Simulation summary

With r²SCAN+rVV10, we obtain for the reaction O-AlEt2* + H2O + H2O → O-AlEt(OH)* + C2H6 + H2O (co-reactant's ligand exchange; following O-H* + AlEt3 → O-AlEt2* + C2H6; the grafted Al is bonded to one O and one OH of the surface) on low-cristobalite SiO2(101) with 4.9 single silanol groups per square nanometre (A = 1.63 nm² per surface cell) (remark: not checked against measurements) a binding energy of both co-adsorbed molecules before reaction, negative if bound of -1.57 eV, an energy of reaction between isolated reactants and isolated products of -1.96 eV, a product-complex energy relative to the separated reactants (products adsorbed, not yet desorbed) of -3.22 eV and a desorption energy E_des of both volatile products of 1.26 eV.
With HSE06-D3(BJ)//r²SCAN+rVV10 with a ωB97M-V cluster correction, we obtain for the etch step (*Si)2(*SiH)Si(OH) + HF(g) + H2O(g) → (*Si)(*SiH)SiF(OH) + *SiH + H2O(g) (HF breaking the Si-Si back bond, with H2O as the proton's relay) on Si(100)-(2×1) with one OH and one H on each dimer, all OH on the same side of the dimer row (surface area of 1.18 nm² per cell) (remark: not checked against measurements) an E_ads of both molecules together before reaction (negative if bound) of -1.32 eV, an E_rxn, isolated reactants to isolated products of -0.98 eV, a final-state energy before desorption, relative to the separated reactants of -1.51 eV and an energy of the desorbed gaseous product relative to its adsorbed state of 0.53 eV.